DFT-r2SCAN predicts that MoLaN3 in Ama2 has a r2SCAN band gap without spin-orbit coupling of 1.16 eV.